## hexagonal W3Cr2N5 (P-6m2, no. 187), Nb atom occupying a W lattice site (site 2 of 2), 1 in 12
optB86b-vdW results
density of states within about 0.4 eV of the Fermi level: 0.684 states/eV per atom

## monoclinic Hf4NbC5 (C2/m, no. 12), Sc atom occupying a Hf lattice site (site 1 of 2), 1 in 12
HSE results
density of states within about 0.4 eV of the Fermi level: 0.158 states/eV per atom

## rhombohedral Ag3Cu7 (R-3m, no. 166), Mg atom occupying an Ag lattice site (next to 9 Ag and 3 Cu), 11.1% Mg
GAM results
density of states within about 0.4 eV of the Fermi level: 0.284 states/eV per atom

## hexagonal CaIn3 (P63/mmc, no. 194), neutral Ca antisite on the In site, 24-atom cell
LDA results
density of states within about 0.4 eV of the Fermi level: 0.534 states/eV per atom

## trigonal MgScCu2Ga2 (P-3m1, no. 164)
HSE results
density of states within about 0.4 eV of the Fermi level: 0.341 states/eV per atom

## orthorhombic AgMnTiS4 (Imma, no. 74)
r²SCAN results
density of states within about 0.4 eV of the Fermi level: 0.336 states/eV per atom
largest spin moment on one atom: 3.560 μB

## trigonal FeCo2 (P-3m1, no. 164)
GGA-PBEsol results
density of states within about 0.4 eV of the Fermi level: 1.067 states/eV per atom
spin polarisation near the Fermi level: -68.11 %
largest spin moment on one atom: 2.687 μB

## tetragonal YMnCrSi2 (I-4m2, no. 119)
GGA-PBEsol results
density of states within about 0.4 eV of the Fermi level: 0.925 states/eV per atom
largest spin moment on one atom: 1.911 μB